formula  symmetry  case  functional  remark  γ$_{surf}$ [J/m²]
Rh$_{2}$LaP$_{2}$(100) surface  I4/mmm, No. 139  film thickness 6.2 Å  HSE  doubtful: it includes the strain energy of another functional's geometry  1.55
Cr$_{2}$SbTe$_{6}$(11$\bar{2}$0) surface  P$\bar{3}$1m, No. 162  film thickness 3.5 Å  LDA+SOC  not the ground state; doubtful: it includes the strain energy of another functional's geometry  0.62
NiPt$_{2}$Ti$_{3}$Si$_{3}$(11$\bar{2}$0) surface  P3m1, No. 156  film thickness 8.1 Å  MS-PBEl  doubtful: it includes the strain energy of another functional's geometry  2.23
BiRuSb(010) surface  P2$_{1}$/c, No. 14  film thickness 6.8 Å  SCAN+rVV10  doubtful: it includes the strain energy of another functional's geometry  1.20
Cu$_{3}$AgPd$_{2}$(101) surface  P4/mmm, No. 123  film thickness 5.7 Å  TM  doubtful: it includes the strain energy of another functional's geometry  2.03
TiLu$_{2}$O$_{5}$(001) surface  Cmcm, No. 63  film thickness 5.1 Å  MACE-MPA-0+D3(BJ) (machine-learned potential)  -  1.83
Ni$_{2}$CoMoSi$_{5}$(010) surface  Imm2, No. 44  film thickness 3.8 Å  HSE  doubtful: it includes the strain energy of another functional's geometry  1.78
scheelite-type BaMoO4  I41/a  (001) surface, 9.5 Å film  DFT-LDA  doubtful: it includes the strain energy of another functional's geometry  0.59
MoCr  Pm-3m  (110) surface, 8.4 Å film  HSE12s  doubtful: it includes the strain energy of another functional's geometry  3.66
CdPb$_{4}$S$_{5}$(001) surface  I4/m, No. 87  film thickness 11.7 Å  GGA-PBEsol  -  0.21
B1 lead(II) telluride(110) surface  -  film thickness 13.7 Å  SevenNet-l3i5 (machine-learned potential)  -  0.26
Hf6FeNi  I4/mmm  (100) surface, 8.9 Å film  HSE  doubtful: it includes the strain energy of another functional's geometry  1.78
ordered AgCl$_{0.5}$Br$_{0.5}$(010) surface  Fmm2, No. 42  film thickness 11.8 Å  r²SCAN  -  0.09
ZnMn$_{2}$Zr$_{3}$(110) surface  P4/mmm, No. 123  film thickness 6.8 Å  WC  doubtful: it includes the strain energy of another functional's geometry  2.09
Ba2NbO4  I4/mmm  (001) surface, 13.2 Å film  GGA-PBEsol  -  0.49
PtTiSr$_{2}$O$_{6}$(100) surface  I4/m, No. 87  film thickness 8.2 Å  GGA-PBEsol  -  1.36
HgGeSe(100) surface  Pmn2$_{1}$, No. 31  film thickness 11.6 Å  HISS  doubtful: it includes the strain energy of another functional's geometry  0.15
ZnIn2GeN4  I-42m  (100) surface, 4.8 Å film  r2SCAN+D3(BJ)-ATM  doubtful: it includes the strain energy of another functional's geometry  2.70
Au$_{2}$Ti$_{2}$C(11$\bar{2}$0) surface  R$\bar{3}$m, No. 166  film thickness 10.6 Å  DFT-LDA  doubtful: it includes the strain energy of another functional's geometry  2.43
Sn$_{2}$BaTe$_{3}$(10$\bar{1}$0) surface  P$\bar{3}$m1, No. 164  film thickness 15.9 Å  GGA-PBEsol  -  0.40
LaAlSi2  P-3m1  (11-20) surface, 10.4 Å film  HISS+SOC  doubtful: it includes the strain energy of another functional's geometry  0.98
Cu$_{2}$CoSc$_{3}$(101) surface  P4/mmm, No. 123  film thickness 9.0 Å  r²SCAN  -  1.85
IrFeTi$_{2}$(110) surface  Fm$\bar{3}$m, No. 225  film thickness 6.4 Å  SevenNet-0 (machine-learned potential)  -  1.63
ordered In$_{0.8}$Ga$_{0.2}$Te(010) surface  Immm, No. 71  film thickness 6.1 Å  PET-MAD-S 1.6 (machine-learned potential)  -  0.18